DFT results

Co5Pt [P2/m] was studied in PET-OMat-S (machine-learned potential), where its GH equals 94.78 GPa, its Young's modulus (Voigt–Reuss–Hill average) equals 239.6 GPa, its Poisson's ratio (Voigt–Reuss–Hill average) equals 0.264, its polycrystalline longitudinal sound velocity equals 5.080 km/s, its isotropic aggregate VS equals 2.876 km/s and its elastic Debye temperature θD equals 417.9 K.
Within DFT-PBEsol, V₂TaMoC₄ [C2/m, no. 12] is found to have an incompressibility of 330 GPa.